Simulation summary

BaPtIrGa2 in I-4m2
functional: MS0
E_f: -0.64 eV/atom

TaCo3 in Pmmn
functional: r2SCAN
DOS near EF (about ±0.2 eV): 0.718 states/eV per atom
spin polarization P close to the Fermi level: -50.78 %
VRH shear modulus G: 89.11 GPa
VRH-averaged elastic modulus E: 234.9 GPa
maximum site-projected spin moment: 1.500 μB
isotropic Poisson ratio (VRH): 0.318

MgVRh2 in Fm-3m
functional: r2SCAN
mass per unit volume: 8.341 g/cc
average nearest-neighbor distance ⟨dNN⟩: 2.629 Å
a-axis length: 6.072 Å
average distance from the V site to its 8 nearest neighbors: 2.629 Å

In2B3N5 in I-4m2
functional: MACE-MPA-0 (machine-learned potential)
lowest optical phonon frequency at Γ (imaginary shown as negative): 46.59 cm^-1